Computed values

In3Al2N5 [Cm]
functional: PBEsol
m_e*: 0.11 m_e